Compound  Symmetry  System  Method  Result
gallium monoselenide (GaSe)  P6$_{3}$/mmc, #194  (11$\bar{2}$0) face, 5.7 Å thin film  DFT-PBE  density of states N(E) averaged over approximately E$_{F}$ ± 0.4 eV 0.310 states/eV per atom
InGa$_{2}$Al$_{2}$Sb$_{5}$  Cm, #8  -  DFT-PBE  mean In–neighbor distance (4 nearest neighbors) 2.841 Å; mean Ga–neighbor distance (4 nearest neighbors) 2.702 Å
Cu$_{2}$Al$_{3}$  I4/mmm, #139  -  DFT-PBEsol  density of states N(E) averaged over approximately E$_{F}$ ± 0.4 eV 0.330 states/eV per atom
Si2CGe  P3m1  -  PET-OMat-S (machine-learned potential)  mean atomic volume 16.1 A^3/atom